DFT results

At the HSE06 level, Y substituting for Hf neighboring the H interstitial (Y(Hf)–H(i)) in baddeleyite-type hafnia (charge -1, spin 1/2, about C1 symmetry, nucleus: Y with 7 O at 2.15 to 2.35 Å and 1 H at 2.73 Å, part of the defect, 4.23 Å from the atom with the most spin) (remark: hardly checked against measurements for such a metal; this charge is never the stable one; the isotropic part lacks core polarization) shows a smallest-magnitude principal value of the ⁸⁹Y hyperfine tensor of 0.02 MHz, a ⁸⁹Y principal hyperfine coupling constant (intermediate in magnitude) of 0.04 MHz and a ⁸⁹Y hyperfine A-tensor eigenvalue of largest magnitude of -0.06 MHz. According to HSE06, C substituting for O neighboring Y substituting for Al (C(O)–Y(Al)) in α-aluminum oxide (charge -1, spin 1/2, about C1 symmetry, nucleus: Y with 5 O at 2.07 to 2.29 Å and 1 C at 2.20 Å, part of the defect, 2.2 Å from the atom with the most spin) (remark: the isotropic part lacks core polarization) has a smallest-magnitude principal value of the ⁸⁹Y hyperfine tensor of -82.0 MHz, a ⁸⁹Y principal hyperfine coupling constant (intermediate in magnitude) of -82.2 MHz and a ⁸⁹Y hyperfine A-tensor eigenvalue of largest magnitude of -115 MHz. According to HSE06, N substituting for O neighboring Y substituting for Zr (N(O)–Y(Zr)) in ordered Hf0.5Zr0.5O2 (Pc, monoclinic) (polar orthorhombic phase, Hf and Zr in alternate (001) planes, charge +1, spin 1/2, on the O site with 2 Hf and 1 Zr at a mean 2.11 Å, about C1 symmetry, nucleus: Y with 7 O at 2.15 to 3.02 Å and 1 N at 2.62 Å, part of the defect, 2.62 Å from the atom with the most spin) (remark: the isotropic part lacks core polarization) has a smallest-magnitude principal value of the ⁸⁹Y hyperfine tensor of -12.9 MHz, a ⁸⁹Y principal hyperfine coupling constant (intermediate in magnitude) of -12.9 MHz and a ⁸⁹Y hyperfine A-tensor eigenvalue of largest magnitude of -21.6 MHz. According to HSE06, Zn substituting for Y (Zn(Y)) in cubic yttria (Ia-3, cubic) (charge -2, spin 1/2, on the Y site with 6 O at a mean 2.28 Å, about C1 symmetry, nucleus: Y with 6 O at 2.25 to 2.36 Å, 3.15 Å from the atom with the most spin) (remark: this charge is never the stable one; the isotropic part lacks core polarization) has a smallest-magnitude principal value of the ⁸⁹Y hyperfine tensor of -15.9 MHz, a ⁸⁹Y principal hyperfine coupling constant (intermediate in magnitude) of -16.3 MHz and a ⁸⁹Y hyperfine A-tensor eigenvalue of largest magnitude of -23.0 MHz.